F on S's site in Ge4SeS3 [P-1] (an ordered alloy, on the 2i site with 3 Ge neighbours at a mean 2.44 Å) was studied in DFT-HSE06, where its distance from the F atom to its nearest neighbour, Ge (charge +1) equals 2.03 Å, its displacement of the F atom from the lattice site (charge +1) equals 0.58 Å, its distance from the F atom to its nearest neighbour, Ge (charge -1) equals 1.84 Å and its displacement of the F atom from the lattice site (charge -1) equals 1.04 Å.